Formula, Symmetry, Theory, G_Hill [GPa], Hill Young's modulus EH [GPa], Elastic constant C11 [GPa], Elastic constant C12 [GPa], Elastic constant C13 [GPa], Elastic constant C33 [GPa]
AlAgSiS4, No. 82, PET-OMAD-S (machine-learned potential), 15.91, 42.66, 62.48, 26.63, 41.56, 61.77